Calculated properties

## isolated neutral Ni–Pb diatomic system, lowest electronic state found, positive if the Pb end is positive
scalar-relativistic r2SCAN results
permanent dipole moment (PDM) at R = 1.4 Å: 0.80 D
permanent dipole moment (PDM) at R = 1.5 Å: 0.48 D
permanent dipole moment (PDM) at R = 1.6 Å: 0.30 D
permanent dipole moment (PDM) at R = 1.8 Å: 0.07 D
permanent dipole moment (PDM) at R = 2 Å: 0.06 D
permanent dipole moment (PDM) at R = 2.2 Å: 0.08 D

## isolated neutral N–Sr diatomic system, lowest electronic state found, positive if the Sr end is positive
scalar-relativistic r2SCAN results
permanent dipole moment (PDM) at R = 1.6 Å: 5.87 D
permanent dipole moment (PDM) at R = 1.8 Å: 7.87 D
permanent dipole moment (PDM) at R = 2 Å: 9.64 D

## gaseous SbMe2(iBu)
PBE0-D3(BJ) results
μ: 0.68 D
HOMO level: -6.32 eV
calculated HOMO/LUMO gap, ΔEH-L: 6.14 eV
vibrational zero-point energy: 509.3 kJ mol⁻¹
standard entropy S° at 298 K: 446 J/(mol K)
harmonic wavenumber of the most intense infrared absorption: 3116 cm-1

## an isolated pair of neutral Cl and Ge atoms, lowest electronic state found, positive if the Ge end is positive
scalar-relativistic r2SCAN results
permanent dipole moment (PDM) at R = 1.1 Å: -2.71 D
permanent dipole moment (PDM) at R = 1.2 Å: -2.82 D
permanent dipole moment (PDM) at R = 1.3 Å: -2.76 D
permanent dipole moment (PDM) at R = 1.4 Å: -2.55 D
permanent dipole moment (PDM) at R = 1.5 Å: -2.22 D
permanent dipole moment (PDM) at R = 1.6 Å: -1.79 D

## gaseous AlCl(PH3), name: chloro(phosphine)aluminium
ωB97M-V without VV10//ωB97X-D3(BJ) results
molecular dipole moment: 2.36 D

## gaseous GaMe3(NCMe), name: (acetonitrile)trimethylgallium
ωB97M-V without VV10//ωB97X-D3(BJ) results
molecular dipole moment: 7.04 D

## gaseous Rh(MeCp)(CO)2, name: dicarbonyl(methylcyclopentadienyl)rhodium
ωB97M-V without VV10//ωB97X-D3(BJ) results
molecular dipole moment: 2.65 D

## isolated neutral Zn–W diatomic system, lowest electronic state found, positive if the W end is positive
scalar-relativistic r2SCAN results
permanent dipole moment (PDM) at R = 2.4 Å: 0.60 D

## isolated neutral Pd–Sn diatomic system, lowest electronic state found, positive if the Sn end is positive
scalar-relativistic r2SCAN results
permanent dipole moment (PDM) at R = 0.35 Å: -1.44 D
permanent dipole moment (PDM) at R = 0.4 Å: -2.03 D
permanent dipole moment (PDM) at R = 0.45 Å: -2.11 D
permanent dipole moment (PDM) at R = 0.5 Å: -1.06 D
permanent dipole moment (PDM) at R = 0.6 Å: 1.54 D
permanent dipole moment (PDM) at R = 0.7 Å: 1.16 D

## gaseous Nb(CH3O)Br4
ωB97X-D3(BJ) results
molecular dipole moment: 4.20 D

## isolated neutral Mg–Pt diatomic system, lowest electronic state found, positive if the Pt end is positive
scalar-relativistic r2SCAN results
permanent dipole moment (PDM) at R = 1.2 Å: -0.56 D
permanent dipole moment (PDM) at R = 1.3 Å: -0.63 D
permanent dipole moment (PDM) at R = 1.4 Å: -1.34 D
permanent dipole moment (PDM) at R = 1.5 Å: -2.20 D
permanent dipole moment (PDM) at R = 1.6 Å: -2.75 D
permanent dipole moment (PDM) at R = 1.8 Å: -3.38 D

## gaseous InI3
PBE0-D3(BJ) results
μ: 0.01 D
HOMO level: -7.87 eV
calculated HOMO/LUMO gap, ΔEH-L: 4.87 eV
vibrational zero-point energy: 4.6 kJ mol⁻¹
standard entropy S° at 298 K: 384 J/(mol K)
harmonic wavenumber of the most intense infrared absorption: 230 cm-1

## gaseous cyclo[CH(CH3)CHCHCHCH]
ωB97X-D3(BJ) results
molecular dipole moment: 0.47 D

## isolated neutral K–Kr diatomic system, lowest electronic state found, positive if the Kr end is positive
scalar-relativistic r2SCAN results
permanent dipole moment (PDM) at R = 0.6 Å: -0.18 D
permanent dipole moment (PDM) at R = 0.7 Å: -0.62 D
permanent dipole moment (PDM) at R = 0.8 Å: -0.48 D
permanent dipole moment (PDM) at R = 0.9 Å: -0.35 D
permanent dipole moment (PDM) at R = 1 Å: 0.30 D
permanent dipole moment (PDM) at R = 1.1 Å: 0.25 D

## gaseous P(NCO)3
PBE0-D3(BJ) results
μ: 0.61 D
HOMO level: -7.80 eV
calculated HOMO/LUMO gap, ΔEH-L: 6.75 eV
vibrational zero-point energy: 112.1 kJ mol⁻¹
standard entropy S° at 298 K: 414 J/(mol K)
harmonic wavenumber of the most intense infrared absorption: 2361 cm-1

## gaseous Ru(SiH3)Cl(CO)3
ωB97X-D3(BJ) results
molecular dipole moment: 2.77 D

## gaseous HfCp2(OMe)2
PBE0-D3(BJ) results
μ: 0.66 D
HOMO level: -6.36 eV
calculated HOMO/LUMO gap, ΔEH-L: 6.13 eV
vibrational zero-point energy: 660.7 kJ mol⁻¹
standard entropy S° at 298 K: 548 J/(mol K)
harmonic wavenumber of the most intense infrared absorption: 816 cm-1

## gaseous ScCp2(tBu)
PBE0-D3(BJ) results
μ: 1.19 D
HOMO level: -5.43 eV
calculated HOMO/LUMO gap, ΔEH-L: 4.19 eV
vibrational zero-point energy: 758.1 kJ mol⁻¹
standard entropy S° at 298 K: 511 J/(mol K)
harmonic wavenumber of the most intense infrared absorption: 2962 cm-1

## gaseous Sc(OH)3, name: trihydroxoscandium
ωB97M-V without VV10//ωB97X-D3(BJ) results
molecular dipole moment: 0.00 D

## gaseous Zr(C16H20)(BH4)2 (C16H20 has SMILES CC(C)(c1ccc[cH-]1)C(C)(C)c1ccc[cH-]1), from the crystal with space group P-1, 2 formula units per primitive cell
rev-vdW-DF2 results
molecular dipole moment: 6.81 D
mean bond length ⟨d(Zr–C)⟩: 2.517 Å
mean bond length ⟨d(Zr–B)⟩: 2.563 Å

## gaseous Fe(CO)3(NCMe), name: (acetonitrile)tricarbonyliron
ωB97M-V without VV10//ωB97X-D3(BJ) results
molecular dipole moment: 9.24 D

## gaseous SbMe2
PBE0-D3(BJ) results
μ: 0.82 D
HOMO level: -5.53 eV
calculated HOMO/LUMO gap, ΔEH-L: 3.17 eV
vibrational zero-point energy: 187.7 kJ mol⁻¹
standard entropy S° at 298 K: 322 J/(mol K)
harmonic wavenumber of the most intense infrared absorption: 522 cm-1

## gaseous [NiI2]2
PBE0-D3(BJ) results
remark: a ground state's spin is unsure
μ: 4.16 D
HOMO level: -7.38 eV
calculated HOMO/LUMO gap, ΔEH-L: 3.22 eV
vibrational zero-point energy: 10.0 kJ mol⁻¹
standard entropy S° at 298 K: 471 J/(mol K)
harmonic wavenumber of the most intense infrared absorption: 229 cm-1

## isolated neutral As–Kr diatomic system, lowest electronic state found, positive if the Kr end is positive
scalar-relativistic r2SCAN results
permanent dipole moment (PDM) at R = 0.3 Å: 1.72 D
permanent dipole moment (PDM) at R = 0.35 Å: 1.68 D
permanent dipole moment (PDM) at R = 0.4 Å: -0.60 D
permanent dipole moment (PDM) at R = 0.45 Å: 1.30 D
permanent dipole moment (PDM) at R = 0.5 Å: 1.37 D
permanent dipole moment (PDM) at R = 0.6 Å: 2.22 D